First-principles data

Compound, Space group, Case, Functional, Remark, Result
hexagonal Mg3La3Pd2In(10-10) surface, "P-62m, #189", 13.0 Å slab, DFT (r2SCAN), -, surface energy 0.99 J/m²
monoclinic Y3Ag3Ga8, "C2/m, #12", "yttrium-site lanthanum (17-fold site), 1-in-6 replacement", PET-MAD-S 1.6 (machine-learned potential), -, substitution energy -0.01 eV
monoclinic InGa2AsSb2(010) surface, "Cm, #8", 6.5 Å slab, PET-OMat-S (machine-learned potential), -, surface energy 0.42 J/m²
Y2Sc2Ge2N, I4/mmm, -, SOGGA, -, density of states within about 0.2 eV of the Fermi level 0.796 states/eV per atom
trigonal Hf6CN, "P-31c, #163", "hafnium-site titanium, 1-in-24 replacement", hybrid DFT (HSE06), -, density of states within about 0.4 eV of the Fermi level 0.518 states/eV per atom
monoclinic FrRbCu2Te2(010) surface, "Cm, #8", 8.7 Å slab, DFT (r2SCAN), -, ionization potential 4.05 eV
triclinic La2W2O9, -, "tungsten-site arsenic (5-fold site), 1-in-4 replacement", r2SCAN+rVV10, -, net spin moment of the cell 1 μB; largest spin moment on one atom 0.537 μB
trigonal RbKNaSb(10-10) surface, "P-3m1, #164", 14.6 Å slab, DFT (r2SCAN), -, ionization potential 2.38 eV
tetragonal Ta8Sn(110) surface, "I4/mmm, #139", 20.8 Å slab, DFT (LDA), doubtful: it includes the strain energy of another functional's geometry, surface energy 3.31 J/m²
orthorhombic Sc2InN, "Cmcm, #63", "neutral vacancy on the nitrogen sublattice, supercell of 32 atoms", DFT (r2SCAN), -, density of states within about 0.4 eV of the Fermi level 0.581 states/eV per atom
PtNi2Ag3O6, C2/m, "(010) surface, 13.5 Å film", r2SCAN+rVV10, -, net moment 0.25 μB per atom
NiFe2Se4, -, "(001) thin film, ca. 10 Å thick, outermost selenium exchanged for sulfur", DFT (PBEsol), -, work function 5.15 eV